Simulation summary

Formula & Case & Theory & Remark & Result \\
\hline
amorphous In-Ga-Zn oxide (In:Ga:Zn = 1:4:1) & Ga atom (bonded to 4 O; 2.61 Å from the defect) at interstitial H (charge -1; as H on metal; nearest metals Ga at 1.5 Å, Ga at 2.6 Å, Ga at 2.6 Å, In at 2.9 Å and Zn at 3.2 Å) & HSE06 on r²SCAN geometries & such values missed their lab check; a learned potential made the glass; usually not the lowest form at this charge; includes a lasting rearrangement of the glass & gallium-71 quadrupolar coupling C_Q 15.0 MHz \\
amorphous Ga-Zn oxide (Ga:Zn = 2:1) & Ga atom (bonded to 5 O at 1.91 to 1.97 Å), defect-free, quenched sample 5 & r2SCAN meta-GGA & such values missed their lab check; a learned potential made the glass & gallium-71 quadrupolar coupling C_Q 13.6 MHz; EFG asymmetry parameter η 0.56 \\
amorphous Ga-Zn oxide (Ga:Zn = 5:1) & Ga atom (bonded to 4 O; 2.79 Å from the defect) at interstitial H (charge -1; as H on metal; nearest metals Ga at 1.6 Å, Ga at 2.3 Å, Ga at 2.8 Å, Ga at 2.9 Å and Zn at 3.0 Å) & HSE06 on r²SCAN geometries & such values missed their lab check; a learned potential made the glass; usually not the lowest form at this charge & gallium-71 quadrupolar coupling C_Q 12.8 MHz \\
a-InGaO (In:Ga = 1:5) & Ga atom (bonded to 4 O at 1.80 to 1.88 Å) (the lower in coupling of 2 such), pristine structure from quench run 4 & r2SCAN meta-GGA & such values missed their lab check; a learned potential made the glass & gallium-71 quadrupolar coupling C_Q 14.2 MHz; EFG asymmetry parameter η 0.79 \\
InGaZnO4 in the amorphous phase & Ga atom (bonded to 4 O; 2.96 Å from the defect) at an O vacancy with one H 3.5 Å away (charge -1; as H on metal; the missing O was bonded to 3 In and 1 Ga; the metals nearest to the vacant site are In at 1.6 Å, In at 1.8 Å, In at 2.2 Å, Zn at 3.5 Å and Ga at 3.6 Å) & LAK on r²SCAN geometries & such values missed their lab check; a learned potential made the glass; metals trap two of the electrons, and in HSE06 such forms are almost never as stable as charge +1 & gallium-71 quadrupolar coupling C_Q 21.2 MHz \\
a-GaZnO (Ga:Zn = 1:1) & Ga atom (neighbours O at 1.80, 1.85 and 1.87 Å; H at 1.57 Å; nearest metal Zn at 3.00 Å; 1.57 Å from the defect) at an O vacancy holding two H (charge 0; as two H on metals; the missing O was bonded to 2 Ga and 1 Zn; nearest metals Ga at 1.7 Å, Ga at 2.0 Å, Zn at 2.4 Å, Zn at 3.0 Å and Zn at 3.3 Å) & r2SCAN meta-GGA & such values missed their lab check; a learned potential made the glass & gallium-71 quadrupolar coupling C_Q -8.8 MHz; EFG asymmetry parameter η 0.58 \\
amorphous In-Ga-Zn oxide (In:Ga:Zn = 3:2:1) & Ga atom (bonded to 5 O; 3.31 Å from the defect) at interstitial H (charge -1; as H on metal; nearest metals In at 1.8 Å, Ga at 2.4 Å, Ga at 2.9 Å, In at 2.9 Å and Zn at 3.0 Å) & r2SCAN meta-GGA & such values missed their lab check; a learned potential made the glass; usually not the lowest form at this charge & gallium-71 quadrupolar coupling C_Q -28.3 MHz; EFG asymmetry parameter η 0.27 \\
Ga2O3 in the amorphous phase & Ga atom (bonded to 5 O at 1.89 to 1.99 Å), pristine structure from quench run 7 & r2SCAN meta-GGA & such values missed their lab check; a learned potential made the glass & gallium-71 quadrupolar coupling C_Q 19.9 MHz; EFG asymmetry parameter η 0.30 \\
non-crystalline In–Ga–Zn oxide with [In]:[Ga]:[Zn] = 2:3:1 & Ga atom (bonded to 5 O; 2.35 Å from the defect) at interstitial H (charge -1; as a hydroxyl; nearest metals Ga at 2.3 Å, In at 2.7 Å, In at 2.8 Å, In at 3.1 Å and Ga at 3.2 Å) & LAK on r²SCAN geometries & such values missed their lab check; a learned potential made the glass; it may ionize in a larger cell; metals trap two of the electrons, and in HSE06 such forms are almost never as stable as charge +1 & gallium-71 quadrupolar coupling C_Q 13.3 MHz \\
a-InGaO (In:Ga = 1:2) & Ga atom (bonded to 5 O at 1.84 to 2.22 Å), pristine structure from quench run 5 & HSE06 on r²SCAN geometries & such values missed their lab check; a learned potential made the glass & gallium-71 quadrupolar coupling C_Q -19.7 MHz \\
non-crystalline In–Ga–Zn oxide with [In]:[Ga]:[Zn] = 1:3:2 & Ga atom (bonded to 4 O; 2.65 Å from the defect) at interstitial H (charge -1; as H on metal; nearest metals Zn at 1.6 Å, Ga at 1.9 Å, Ga at 2.7 Å, Zn at 2.7 Å and Zn at 3.6 Å) & r2SCAN meta-GGA & such values missed their lab check; a learned potential made the glass; usually not the lowest form at this charge & gallium-71 quadrupolar coupling C_Q 15.9 MHz; EFG asymmetry parameter η 0.86 \\
amorphous In-Ga oxide (In:Ga = 1:1) & Ga atom (neighbours O at 1.83, 1.87, 1.87 and 2.29 Å; H at 1.73 Å; nearest metal Ga at 3.09 Å; 1.73 Å from the defect) at an O vacancy holding two H (charge +2; as one H on metal and a hydroxyl; the missing O was bonded to 3 Ga; nearest metals Ga at 1.9 Å, Ga at 2.0 Å, Ga at 2.4 Å, In at 3.3 Å and Ga at 3.3 Å) & r2SCAN meta-GGA & such values missed their lab check; a learned potential made the glass & gallium-71 quadrupolar coupling C_Q 9.6 MHz; EFG asymmetry parameter η 0.54 \\
a-GaZnO (Ga:Zn = 1:2) & Ga atom (bonded to 4 O; 2.61 Å from the defect) at interstitial H (charge -1; as a hydroxyl; nearest metals Ga at 2.3 Å, Zn at 2.4 Å, Ga at 2.6 Å, Ga at 2.7 Å and Zn at 2.8 Å) & LAK on r²SCAN geometries & such values missed their lab check; a learned potential made the glass; it may ionize in a larger cell; metals trap two of the electrons, and in HSE06 such forms are almost never as stable as charge +1 & gallium-71 quadrupolar coupling C_Q 22.8 MHz \\